Calculations on interstitial N in In2Mo3O12 (Pbcn) with DFT-r2SCAN yield an E_b of one added N atom of -3.12 eV, a ΔV_rel(N_i) of -16.8 Å^3 and a net cell magnetic moment change ΔM for one added N atom of 1 μB. Calculations on AlCoLu (Amm2) with DFT-r2SCAN yield a spin polarization of the current (negative for minority spin) of 0.00 %, a lowest plasma frequency ω_p along any direction of 1.27 eV, a highest Drude plasma frequency along any direction of 1.87 eV, a product of bulk resistivity and electron mean free path of 35.6 10⁻¹⁶ Ω m², a (ρλ)_min (best transport axis) of 29.8 10⁻¹⁶ Ω m² and a ρλ figure of merit along the least favorable axis of 56.5 10⁻¹⁶ Ω m². With r²SCANh, we obtain for Sn8Be7GeAs16 (I-4) an E_form of -0.18 eV atom⁻¹. With DFT-r2SCAN, we obtain for a neutral nitrogen vacancy defect in HfGdN2 (R-3m) (N-rich growth conditions) an E_f of 4.35 eV. With DFT-r2SCAN, we obtain for the (010) CdNaGe surface (P21/c) a specific surface energy of 0.54 J/m^2. Calculations on the (10-12) ZnNiPr surface (P-62m) (spin polarisation off) with DFT-r2SCAN yield a specific surface energy of 1.08 J/m^2. With DFT-r2SCAN, we obtain for IrCu (P4/nmm) a ρ of 16.40 g/cm^3, a decomposition energy ΔE_d (compound minus competing phases) of 55 meV/atom, an atomisation energy per atom of 5.44 eV atom⁻¹ and a N(E_F) of 0.66 per eV per atom. With r²SCAN+rVV10, we obtain for IrDy6O12 (R-3) (remark: 4f moments left out; the magnetic order is undecided) a total magnetic moment per atom of 0.16 μ_B/atom. With r²SCAN+U, we obtain for Co15PbBa16O48 (P-1) a modulus of rigidity of 24 GPa and a Young modulus of 66 GPa. Calculations on Cu2MgGeTe4 (I-42m) with r²SCAN+rVV10 yield a total magnetic moment per atom of 0.00 μ_B/atom. Calculations on Cr2AlS4 (Fd-3m) with DFT-r2SCAN (remark: the magnetic order is undecided) yield a maximum on-site magnetic moment of 3.08 μB, a spontaneous magnetization of 0.63 T, an abs(P(E_F)) of 85 % and a magnetic energy difference ΔE = E_other − E_FM (lowest-energy other order) of 0.0 meV per magnetic atom. Calculations on Au17Rb2 (R-3m) with DFT-r2SCAN yield a ρ of 15.16 g/cm^3, a decomposition energy ΔE_d (compound minus competing phases) of 39 meV/atom, an atomisation energy per atom of 3.21 eV atom⁻¹ and a N(E_F) of 0.27 per eV per atom. With a learned potential, harmonic, on a structure that the potential relaxed and DFT didn't, we obtain for InPF6 (R-3m) a lowest zone-center optical phonon frequency (MLIP, imaginary shown as negative) of 32 cm-1, a maximum phonon frequency at Γ from a machine-learned interatomic potential (no NAC) of 846 cm-1, a lowest phonon frequency at cell-doubling wavevectors from a machine-learning potential (negative if imaginary) of -29 cm-1, a most negative phonon frequency (MLIP, 0 if no imaginary modes) of -29 cm-1 and a phonon ω_max (MLIP) of 940 cm-1. Calculations on the (331) ordered In0.75Ga0.25P surface (P-43m) with DFT-r2SCAN (remark: may be polar) yield a specific surface energy of 0.93 J/m^2. Calculations on PdZr2Sb3 (P-4m2) with DFT-r2SCAN yield a total magnetic moment per atom of 0.00 μ_B/atom. With DFT-r2SCAN, we obtain for Ag5Pd3 (Cmmm) a total magnetic moment per atom of 0.00 μ_B/atom. Calculations on SnCdAg2Te3S (Cm) with HSE06 with spin-orbit coupling yield a bandgap calculated using HSE06 with SOC of 0.53 eV, a VBM spin splitting (HSE06) of 64 meV, a HSE06 linear spin-splitting constant α_VBM of 1.06 eV Å, a Rashba contribution to the spin texture at the valence band edge (HSE06) of 91 %, a proportion of spin along one axis at the top of the valence band (HSE06 functional) of 62 % and an overall uniaxial spin fraction at the valence band maximum in HSE06 of 59 %. With DFT-r2SCAN, we obtain for SnTiSc (I4/mmm) an atomic volume of 21.8 Å³/atom. Calculations on GdK3Br3Cl3 (R3) with r²SCAN+U, at the ground state's structure yield a Ce(III) 5d level depth below E_C (est.) of 1.03 eV. Calculations on CrSO4F (C2/c) with r²SCAN+U yield a total magnetic moment per atom of 0.00 μ_B/atom. With DFT-r2SCAN, we obtain for the (203) Ni2Zr6N surface (C2/m) (spin polarisation off) a vacuum work function of 3.90 eV. With DFT-r2SCAN, we obtain for AlSiO3 (P-31m) an E_form of -2.94 eV atom⁻¹. Calculations on the (130) surface of Th2Zn2In (Cmmm) with DFT-r2SCAN yield a vacuum work function of 4.06 eV. Calculations on the (101) Mo2V2O11 surface (P21/m) with r²SCAN+U yield a specific surface energy of 0.15 J/m^2. Calculations on CsK2Sc(PO4)2 (P-3m1) with the study of doping limits (r²SCAN, against HSE06's band edges) yield a Fermi-level limit for hole doping, measured upward from the top of the valence band of 0.44 eV. Calculations on zinc-blende AlAs (F-43m) (start: r²SCAN) with G₀W₀@r²SCAN yield a minimum direct G0W0 band gap (r2SCAN starting point) of 3.25 eV and an energy of the minimum direct gap above E_g in r²SCAN-based G₀W₀ of 0.81 eV. As measured, it has a smallest direct gap of 3.03 eV (zincblende, 300 K, excitonic gap, high impurity content, photoluminescence). With DFT-r2SCAN, we obtain for the (001) Sr2H2Te surface (I4/mmm) a specific surface energy of 0.58 J/m^2. Calculations on AlHg2CuTe4 (I-42m) with DFT-r2SCAN yield an E_form of -0.31 eV atom⁻¹. With r²SCAN with spin-orbit coupling, we obtain for AgGaTe2 (I-42d) a r2SCAN overall share of valence-band-edge spins along a single axis of 50 %, a r2SCAN spin splitting at the conduction band minimum of 0.000 meV, a linear-in-k spin-splitting parameter of the conduction band edge from r²SCAN of 0.12 eV Å, a Rashba character of the spin texture around the conduction band minimum in r²SCAN of 0.00 %, a fraction of the CBM spin texture along a single axis (r2SCAN) of 50 % and an overall weight of one spin axis in the CB-edge spin texture with the r2SCAN meta-GGA of 50 %. Calculations on In3Pt4La2 (Cmce) with DFT-r2SCAN yield an atomic volume of 21.6 Å³/atom. Calculations on BeAg3Te4 (I-42m) with DFT-r2SCAN yield a ρ of 6.12 g/cm^3, a decomposition energy ΔE_d (compound minus competing phases) of 112 meV/atom, an atomisation energy per atom of 2.75 eV atom⁻¹ and a N(E_F) of 0.55 per eV per atom. Calculations on AuRhCa (Imma) with DFT-r2SCAN yield a ρ of 9.81 g/cm^3, a decomposition energy ΔE_d (compound minus competing phases) of 21 meV/atom, an atomisation energy per atom of 4.23 eV atom⁻¹ and a N(E_F) of 0.69 per eV per atom.